crystal, space group, case, functional, remark, "Ea for diffusion, equilibrium cv, Ti-rich [eV]", "Ea for diffusion, equilibrium cv, Si-rich [eV]"
orthorhombic titanium disilicide (TiSi2), "Fddd, No. 70", "vacancy-mediated Be diffusion, substitutional on the Si site, paired with a Si vacancy, a < b < c setting, chemical potentials limited by the elemental phases or spontaneous vacancy formation, competing compounds neglected", RPBE on r²SCAN geometries, the same calculation in r2SCAN missed its lab check; diffusion in real samples may be far faster, 2.22, 3.00